Computed values

lone Al ad-atom on Os(0001) by DFT (PBEsol) (remark: the same calculation in r2SCAN+rVV10 missed its lab check on metal adatoms) => E_ads (vs. isolated atom, negative = bound) -4.540 eV
diamond cubic elemental silicon (space group No. 227), Pt(Si)-In(Si), total magnetic moment 1 μB for q = 0 and 0 μB for q = -1 by HSE06 hybrid DFT (remark: such barriers missed their lab check, and real ones can be far lower) => Marcus activation energy for electron capture by the defect in charge state 0 0.13 eV
interstitial Ni in OH-containing a-SiO2 at one OH group per six Si, in charge state 0, mean value across supercells by r2SCAN meta-GGA (remark: not checked against measurements; the glass is a bond-switching model; a lower path may be missing) => migration energy barrier to a distance of 10 Å, referenced to the lowest site 2.09 eV
Si0.5Ge0.5(100) decorated with OH on each dimer's Si atom and H on its Ge atom, zigzag along the row, band of the antisymmetric deformation of CH3 bonded to N (12 modes per cell) at the reacting site after the step O-H* + Hf(NMe2)4 → O-Hf(NMe2)3* + HNMe2, 1.2 nm² surface cell by DFT (PBEsol) (remark: not checked against measurements; one random arrangement of the alloy; the product may have lower forms; rough, from few k-points) => absolute IR intensity A per cell (E ∥ surface, both directions summed) 77 km/mol
hafnium zirconate (HfZrO4) (space group No. 7), Ti(Hf)-C(O), polar orthorhombic phase, Hf and Zr in alternate (001) planes, charge +2, on the O site with 2 Hf at 2.04 to 2.13 Å and 1 Zr at 2.17 Å, atom: O with 1 C at 1.46 Å, 1 Ti at 2.03 Å, 1 Zr at 2.35 Å and 1 Hf at 2.64 Å, 1.5 Å from the defect by r2SCAN ΔSCF (remark: such values missed their lab check) => O 1s BE shift referenced to the same crystallographic site in the pristine host 1.76 eV, ΔE_B(O 1s) relative to the perfect-crystal O site average 1.54 eV, initial-state contribution to the O 1s core-level shift relative to the same site in the perfect crystal 1.84 eV, ΔE_B(O 1s) due to final-state effects (vs. the same site in the pristine host) -0.08 eV
bare zinc-blende ZnS(110), O atom (bonded to S and Zn of the surface; O-surface S 1.51 Å, O-surface Zn 1.96 Å; one of 2 alike) of reacted O3 (split into 3 × O (on S and Zn)), coverage = 0.82/nm2 by r2SCAN+rVV10 (remark: other products may be lower) => height along the surface normal, measured from the adsorbate-free slab's topmost heavy atom 1.4 Å
amorphous In-Ga-O with In:Ga = 1:5, O atom (bonded to 1 In and 2 Ga at 1.86 to 2.17 Å), pristine, quenched model 8 by LAK on r2SCAN geometries (remark: such values missed their lab check; a learned potential made the glass) => NQCC C_Q for ¹⁷O 4.12 MHz
germanium (Ge) (space group No. 227), titanium interstitial at the 90° Shockley partial, Burgers vector 1/6⟨112⟩, line along ⟨110⟩, glide plane (111), core structure: glide set, with the double-period reconstruction, one defect per 16.1 Å of line by HSE06 on r2SCAN geometries (remark: the same calculation in r2SCAN missed its lab check in Si; an electronic state is unsure) => defect–dislocation binding energy at E_F = E_V + 0.04 eV, positive for attraction 0.35 eV, defect–dislocation binding energy at E_F = E_V + 0.61 eV, positive for attraction 0.99 eV
transition state of the gas-phase oxidative addition TaHCp2 + CH4 → TaH2(CH3)Cp2, singlet-state reaction by ωB97X-D3(BJ) => breaking C–H bond length 1.43 Å, bond order (Mayer) of the C–H bond undergoing cleavage 0.35, forming Ta–C bond length 2.44 Å, Mayer bond index for the forming Ta-C bond 0.62, forming Ta–H bond length 1.76 Å, Mayer bond index for the forming Ta-H bond 0.57
wurtzite aluminium nitride, H(i)-Ti(Al), charge -2, spin 1, about Cs symmetry, nucleus: Al with 4 N at 1.83 to 1.91 Å, 3.23 Å from the atom with the most spin, mean of 2 alike by DD-PBE0 on HSE06 geometries => ²⁷Al C_Q -5.28 MHz, atomic spin population (Voronoi partitioning) 0.005 electrons
amorphous In-Ga-O with In:Ga = 2:1, In atom (bonded to 6 O at 2.06 to 2.53 Å), pristine, quenched model 3 by r2SCAN with semicore states (remark: such values missed their lab check, which had only other elements; a learned potential made the glass; the sign means little, as η is near 1) => QCC C_Q for In-115 195 MHz
SrO-terminated (001) surface of tetragonal SrTiO3, bare before adsorbing 7.4 HBr per nm², 1.21 nm² supercell by r2SCAN+rVV10 (remark: a rebuilt layer, which a real surface needn't reach) => mean q_Bader(Sr) before modification, lifted surface Sr bonded to 5 added Br atoms 1.61 e, final mean Bader charge on lifted surface Sr with 5 bonds to added Br 1.60 e, Sr–O bond length before modification, averaged over the intact back bonds of raised surface Sr bonded to 5 added Br 2.756 Å, average length of the intact Sr–O back bonds after surface modification (lifted surface Sr bonded to 5 added Br) 3.358 Å
Pca2₁ HfO2 with 6.25% Li on cation sites, compensated by vacancies on 4.69% of O sites, zero external stress, one Hf30Li2O61 SQS supercell, one domain, index 1 for the long axis and 3 for the polar axis, pointing along P relative to fluorite by DFT-LDA (remark: not checked against measurements) => e33 -0.38 C m⁻², e31 0.64 C m⁻², e32 -0.96 C m⁻², e15 0.23 C m⁻², e24 0.85 C m⁻²
amorphous 3:1:1 indium-gallium-zinc oxide, O atom (bonded to 2 In and 1 Zn; 2.44 Å from the defect) at interstitial H (charge -1; as a hydroxyl; nearest metals In at 2.4 Å, In at 2.7 Å, In at 2.7 Å, In at 3.0 Å and Ga at 3.2 Å) by r2SCAN meta-GGA (remark: not checked against measurements; a learned potential made the glass; the structure isn't a minimum in HSE06; it may ionize in a larger cell; metals trap two of the electrons, and in HSE06 such forms are almost never as stable as charge +1; without the cell's charged background, about 0.2 eV higher per unit of positive charge; with the core hole its sign may differ) => initial-state ΔBE(O 1s) vs. the O mean in the defect-free film -0.72 eV, O 1s BE shift (initial state only, same atom, defective minus pristine) -0.02 eV
amorphous 1:2:1 indium-gallium-zinc oxide, H atom (of a hydroxyl; nearest O at 0.976 and 2.12 Å; its O has Ga at 1.89 Å (which has 5 O), Zn at 2.00 Å (4 O)) at interstitial H (charge +1; as a hydroxyl; nearest metals Ga at 2.4 Å, Zn at 2.6 Å, Ga at 2.7 Å, Ga at 3.3 Å and In at 3.4 Å) by r2SCAN meta-GGA (remark: such values missed their lab check, which had only other elements; a learned potential made the glass) => ²H quadrupole coupling constant C_Q 0.263 MHz, η (EFG) 0.04
near-interfacial V_O defect with one N atom added, a-ZrO2 on a-Al2O3, d_int = 0.1 Å (in a-Al2O3, from interface #1) by TASK (remark: one site in one model; shallow levels aren't counted; the defect moves or rebonds away from this site; includes a wider rearrangement of the stack; a more oxidized form may be more stable; its depth differs with its charge) => stable charge state at the VBM of amorphous ZrO2 5 e, equilibrium defect charge in the n-type limit, E_F = E_C of amorphous ZrO2 -1 e
amorphous In-Zn-O with In:Zn = 5:1, In atom (bonded to 5 O; to 6 O without the defect; 1.81 Å from the defect) at an O vacancy (charge +2; the missing O was bonded to 4 In; nearest metals In at 1.8 Å, In at 2.4 Å, In at 2.9 Å, In at 3.0 Å and Zn at 3.2 Å) by r2SCAN meta-GGA (remark: such values missed their lab check, which had only other elements; a learned potential made the glass) => QCC C_Q for In-115 -197 MHz, η (EFG) 0.80
free-OH-terminated a-SiO2, reconstructed, then dosed with HCl at 2.8 nm⁻², recoil ejection of HCl from the surface, single trajectory, 0.7143 eV kick to the whole HCl along the outward normal, not covalently bound, Cl 1.35 Å below the topmost atom, 1.45 nm² surface cell at 0 K by r2SCAN molecular dynamics (remark: a learned potential made the glass) => magnetisation integrated within the HCl group's atomic spheres at t = 26.8 fs 0.00 μ_B, magnetisation integrated within the HCl group's atomic spheres at t = 53.8 fs 0.00 μ_B, magnetisation integrated within the HCl group's atomic spheres at t = 83.8 fs 0.00 μ_B, magnetisation integrated within the HCl group's atomic spheres at t = 115.3 fs 0.00 μ_B, magnetisation integrated within the HCl group's atomic spheres at t = 149.8 fs 0.00 μ_B, magnetisation integrated within the HCl group's atomic spheres at t = 187.3 fs 0.00 μ_B
a Si dangling bond (backed by two C and one O) near the interface of SiO2 on 3C-SiC(001), 0.8 Å into the 3C-SiC from interface 2 by HSE06 hybrid DFT (remark: one site in one model) => net spin magnetic moment in charge state +1 0.00 μ_B, Si–O bond length, the shortest bond of the Si atom, in charge state +1 1.611 Å, q_IAO(Si), charge state +1 1.42 e
amorphous InGaZnO4 of low density (4.75 g/cm³), O atom (bonded to 2 In, 1 Ga and 1 Zn; 2.57 Å from the defect) at an O vacancy (charge +2; the missing O was bonded to 3 In and 1 Ga; nearest metals In at 2.0 Å, In at 2.2 Å, Ga at 2.4 Å, In at 2.8 Å and Zn at 3.6 Å) by HSE06 on r2SCAN geometries (remark: such values missed their lab check; a learned potential made the glass; includes a lasting rearrangement of the glass; the sign means little, as η is near 1) => NQCC C_Q for ¹⁷O 2.00 MHz
Na/F co-doped SrHfO3 perovskite (1 Na replacing Sr and 1 F replacing O per 8 f.u.), configuration: lowest-energy found, stress: none, space group: Pm, axes: pseudocubic (a ≤ b ≤ c) by r2SCAN+rVV10 (remark: not checked against measurements; includes local shifts around the defects) => mean polar displacement Δ_Hf along a 0.018 Å, average b-axis polar displacement of hafnium atoms 0.000 Å, average polar shift of Hf in the c direction 0.009 Å, polarization estimated from nominal ionic charges 1.9 μC/cm2
reaction 9 Cu(P(CH3)3)(acac)(g) + 13 Al(C2H5)3(g) → Cu9Al4(s) + 9 Al(C2H5)2(acac)(g) + 9 P(CH3)3(g) + 21 C2H4(g) + 21/2 H2(g), acac: acetylacetonate by rev-vdW-DF2 (remark: this method missed its lab check, putting depositions too far uphill) => reaction energy without zero-point or thermal corrections -5.41 eV, ΔG_rxn (200 °C, each gas at 1 bar) -23.95 eV, ΔG_rxn (300 °C, each gas at 1 bar) -27.16 eV, ΔG_rxn (400 °C, each gas at 1 bar) -30.33 eV
Nb4N3 (space group No. 139), manganese diffusing by the vacancy mechanism, replacing niobium, with a niobium-site vacancy as its partner by RPBE on r2SCAN geometries (remark: not checked against measurements) => E_b(solute–vacancy), with E_b > 0 for attraction 0.02 eV
hydroxylated monoclinic HfO2(-111), with 2.3 terminal OH and 2.3 bridging OH per nm², surface Hf atom (bonded to 6 O, and to O of the adsorbate; 1.9 Å below the adsorbate-free surface's top heavy atom; one of 4 alike) beside intact adsorbed Cr(CO)6, coverage 0.76 per nm² by r2SCAN ΔSCF on r2SCAN+rVV10 geometries (remark: its lab check passed, but had no case like this; its calibration, in a metal, may not carry over; a bond of the surface opens; less sure, as electrons probably drifted into a level that the hole pulls down; less sure for a transition metal in a compound) => BE(Hf 4f7/2) relative to E_vac of the surface prior to adsorption (single-line experimental calibration) 21.41 eV